Computed values

GGA-PBEsol predicts that YZrNi4Ga2 [P-6m2] has a DOS within ~0.2 eV of EF of 0.676 states/eV per atom, a polycrystalline shear modulus in the Voigt-Reuss-Hill approximation of 53.68 GPa, an E_VRH of 142.0 GPa, a C11 of 229.7 GPa, a C12 of 118.5 GPa and a C13 of 85.40 GPa.
TASK gives Ba5 In1 [P4/mmm] (biaxially strained by +2.4% in the (100) plane) a DOS within ~0.2 eV of EF of 1.120 states/eV per atom.
OFR2 gives Mn3 N1 [P6₃22] (remark: not the ground state) a DOS within ~0.2 eV of EF of 1.087 states/eV per atom, a spin polarization near EF of 22.56 % and a maximum local spin moment of 1.357 μ_B.
r2SCAN+SOC gives Ga2 In1 P1 Sb2 [P3m1] (under an applied pressure of 4 GPa) a DOS within ~0.2 eV of EF of 0.065 states/eV per atom.
GGA-PBEsol gives La2 P2 Pt1 Rh1 [P-6m2] a DOS within ~0.2 eV of EF of 0.351 states/eV per atom, a polycrystalline shear modulus in the Voigt-Reuss-Hill approximation of 44.70 GPa, an E_VRH of 120.0 GPa, a C11 of 218.3 GPa, a C12 of 139.1 GPa and a C13 of 75.62 GPa.
GGA-PBEsol predicts that Ca1 Ge4 Ir4 Sr1 [Cmmm] (biaxially strained by +0.5% in the (001) plane) has a DOS within ~0.2 eV of EF of 0.274 states/eV per atom, an energy relative to the unstrained structure of 0.705 meV per atom and an average in-plane stress (tensile positive) of 1.270 GPa.
r2SCAN+SOC gives Mo1 N1 Ti1 [P4/nmm] a DOS within ~0.2 eV of EF of 0.559 states/eV per atom.
SCAN+rVV10 gives Pt1 Zn3 [P4/mmm] a DOS within ~0.2 eV of EF of 0.254 states/eV per atom and an average Fermi velocity of 9.795 10⁵ m/s.
r2SCAN-L gives V2Os [P-3m1] (on the lattice of Nb2Os) a DOS within ~0.2 eV of EF of 0.725 states/eV per atom.
TM predicts that Ga1 Hf4 Pb1 [I422] has a DOS within ~0.2 eV of EF of 0.603 states/eV per atom.
HSE06 predicts that In₂S (indium(I) sulfide) [P-3m1] has a DOS within ~0.2 eV of EF of 0.257 states/eV per atom and an average Fermi velocity of 6.880 10⁵ m/s.
r²SCAN predicts that Nb1 Ru1 Ti1 W1 [Pmmm] has a DOS within ~0.2 eV of EF of 0.555 states/eV per atom, an average Fermi velocity of 4.892 10⁵ m/s, a ħω_p (directional average) of 5.809 eV and a direction-averaged resistivity scaling figure of merit (ρ0λ) of 9.492 10⁻¹⁶ Ω m².
HSE06 gives Ru2 Sc3 Si1 [P4/mmm] (with the lattice vectors of Sc₃Ru₂Ga) a DOS within ~0.2 eV of EF of 0.339 states/eV per atom.
LDA gives MgVGe [P4/nmm] (at 4 GPa) a DOS within ~0.2 eV of EF of 0.487 states/eV per atom.
r2SCAN+SOC gives Y1 Zn2 Zr1 [Amm2] a DOS within ~0.2 eV of EF of 1.113 states/eV per atom and an average Fermi velocity of 2.296 10⁵ m/s.
SOGGA gives Ag1 C2 Cu1 [C2/m] a DOS within ~0.2 eV of EF of 0.342 states/eV per atom, an average Fermi velocity of 6.399 10⁵ m/s, a ħω_p (directional average) of 6.084 eV and a direction-averaged resistivity scaling figure of merit (ρ0λ) of 9.255 10⁻¹⁶ Ω m².
TPSS gives AlB2-type VB2 [P6/mmm] (+3% shear strain between [0001] and [1-100]) a DOS within ~0.2 eV of EF of 0.404 states/eV per atom and an average Fermi velocity of 4.960 10⁵ m/s.
LDA gives Pd2 Si3 [P6₃/mmc] a DOS within ~0.2 eV of EF of 0.273 states/eV per atom.
LDA gives Hg1 Mo1 N2 [P6₃mc] a DOS within ~0.2 eV of EF of 0.213 states/eV per atom.
LDA predicts that C1 Hf1 N1 Ti1 [P4mm] has a DOS within ~0.2 eV of EF of 0.256 states/eV per atom.
LDA predicts that Ag1 In1 Ni1 [Imma] has a DOS within ~0.2 eV of EF of 0.441 states/eV per atom.
r²SCAN gives Mg1 Pt1 Sb1 Zn1 [F-43m] a DOS within ~0.2 eV of EF of 0.448 states/eV per atom and an average Fermi velocity of 7.799 10⁵ m/s.
GGA-PBEsol predicts that Ga3NAs2 [P3m1] has a DOS within ~0.2 eV of EF of 0.103 states/eV per atom.
OFR2 predicts that Al1 Cd4 In1 Si2 Sr2 [C2] (under an applied pressure of 1.5 GPa) has a DOS within ~0.2 eV of EF of 0.221 states/eV per atom.